Computed values

Compound & Space group & Case & Functional & Remark & Result & experiment \\
\hline
antiperovskite Sr$_3$GeO & Pnma & antimony dopant on a germanium site (Sb$_{Ge}$), 25% Sb doping & WC & - & computed gap between filled and empty levels 0.000 eV & - \\
Zn$_3$RhCa$_3$ & P-1 & gallium dopant on a zinc site (Ga$_{Zn}$) (3-fold site), 1 out of 12 & MACE-MPA-0 (machine-learned potential) & - & substitution energy -0.5 eV & - \\
NiRuMo$_2$(100) surface & I4/mmm & 5.7 Å slab & HISS & - & computed band gap 0.0 eV & - \\
Mg2YGa4 & C2/c & (001) surface, 8.7 Å film & HSE06 & doubtful: it includes the strain energy of another functional's geometry & surface energy 0.9 J/m² & - \\
ordered Na$_{0.75}$Li$_{0.25}$TiIrSn & P-43m & - & LDA & doubtful: it includes the strain energy of another functional's geometry & energy of mixing from LiTiIrSn and NaTiIrSn in the F-43m structure 5.218 meV/atom & - \\
CdO & Pmmn & - & PBEsol0 & - & computed widest gap near the Fermi level 1.866 eV; computed gap between filled and empty levels 1.866 eV & CdO (Fm-3m): optical gap 2.2 eV \\
La2NTe & Cccm & Se substituting for Te, 1 in 8 & HSE06 & - & density of states within about 0.4 eV of the Fermi level 0.431 states/eV per atom & - \\
Zn$_2$MgO$_3$ & P-3m1 & neutral magnesium vacancy (V$_{Mg}$), simulation box of 24 atoms & r²SCAN & - & mean outward shift of the defect site's first shell of neighbours 0.149 Å; largest shift of a host atom 0.151 Å & - \\